Calculations on the (210) facet of Sr3NF3 in Pm-3m, cubic (terminated by half a plane of SrF2, with Sr2NF beneath, from the bulk band edges) with DFT-HSE06 yield an IP of 2.79 eV. Calculations on the (0001) facet of Ca4V2O9 in P-3c1, trigonal (Ca-terminated, with 3 O beneath, from the bulk band edges) with DFT-HSE06 yield an IP of 4.52 eV. Calculations on the (001) facet of LiLa2HO3 in Immm, orthorhombic (O-terminated, with La beneath, from the bulk band edges) with DFT-r2SCAN yield an IP of 4.31 eV. With DFT-HSE06, we obtain for the (100) facet of GeSe2 in Fdd2, orthorhombic (terminated by half a plane of Ge, with Se beneath, from the bulk band edges) an IP of 6.57 eV. Calculations on the (110) facet of CuSbOSe in Aem2, orthorhombic (Sb-terminated, with Se beneath, from the bulk band edges) with DFT-HSE06 yield an IP of 5.24 eV. With DFT-HSE06, we obtain for the (110) facet of NaGe2VO6 in C2/c, monoclinic (O-terminated, with VO beneath, from the bulk band edges) an IP of 6.71 eV. With r2SCAN+rVV10, we obtain for the (100) facet of Ba2SnS4 in Ama2, orthorhombic (terminated by half a plane of Ba, with S beneath, from the bulk band edges) an IP of 4.96 eV. Calculations on the (001) facet of Si2BP in I-42d, tetragonal (BP-terminated, with 2 Si beneath, from the bulk band edges) with DFT-HSE06 yield an IP of 5.38 eV. Calculations on the (100) facet of Ca4As2S in I-42d, tetragonal (terminated by half a plane of Ca, with As beneath, from the bulk band edges) with DFT-r2SCAN yield an IP of 3.72 eV. Calculations on the (10-10) facet of CaGa2As2 in P63/mmc, hexagonal (terminated by Ga (out of GaAs), with As (out of GaAs) and Ca beneath, from the bulk band edges) with DFT-HSE06 yield an IP of 2.91 eV. With DFT-r2SCAN, we obtain for the (110) facet of NiCoCr4S8 in F-43m, cubic (NiCoCr2S4-terminated, with 2 S beneath, from the bulk band edges) an IP of 5.71 eV. With DFT-HSE06, we obtain for the (100) facet of Dy4B4O11F2 in C2/c, monoclinic (O-terminated, with B2O beneath, from the bulk band edges) (remark: 4f levels left out) an IP of 8.37 eV. With DFT-HSE06, we obtain for the (100) surface of Cs4PbO3 in P21 (ending in Cs over Cs and O, from the bulk band edges) an IP of 2.15 eV. Calculations on the (10-10) facet of La2Si3O9 in P63/m, hexagonal (terminated by 2 O, with 2 O and 2 La beneath, from the bulk band edges) with DFT-r2SCAN yield an IP of 6.86 eV. With r2SCAN+rVV10, we obtain for the (101) facet of AgInTeSe in I212121, orthorhombic (Te-terminated, with In beneath, from the bulk band edges) an IP of 5.37 eV. With DFT-HSE06, we obtain for the (110) facet of Ag3TaTe2Se2 in Cmm2, orthorhombic (terminated by half a plane of Ag, with Te beneath, from the bulk band edges) an IP of 4.62 eV. Calculations on the (10-14) facet of O3-NaCrO2 in R-3m, rhombohedral (O-terminated, with NaCr beneath, from the bulk band edges) with r2SCAN+U yield an IP of 4.20 eV. Calculations on the (10-10) surface of Al4B6O15 in R3 (ending in 2 O over B3O3 (out of B4O4), Al, B, O, 2 O (out of BO2) and O, from the bulk band edges) with DFT-HSE06 yield an IP of 8.80 eV. Calculations on the (20-1) facet of Rb2GeS3 in C2/m, monoclinic (Rb-terminated, with S beneath, from the bulk band edges) with DFT-HSE06 yield an IP of 5.11 eV. With DFT-HSE06, we obtain for the (100) facet of Ba4O3 in P-43m, cubic (terminated by half a plane of O, with 2 Ba beneath, from the bulk band edges) an IP of 2.48 eV. Calculations on the (120) facet of betaII-Li2MnSiO4 (Li-terminated, with MnO, O and LiO beneath, from the bulk band edges) with DFT-HSE06 yield an IP of 5.59 eV. Calculations on the (001) facet of UO2(IO3)2 in P21/c, monoclinic (O-terminated, with I, half a plane of O and O beneath, from the bulk band edges) with DFT-r2SCAN yield an IP of 7.15 eV. Calculations on the (001) surface of Ba2Zn2B6O13 in P-1 (ending in Zn over 2 O, from the bulk band edges) with DFT-HSE06 yield an IP of 7.17 eV. With DFT-r2SCAN, we obtain for the (001) facet of α-FeP4 in P21/c, monoclinic (terminated by half a plane of P, with P, 2 P and Fe beneath, from the bulk band edges) an IP of 5.52 eV.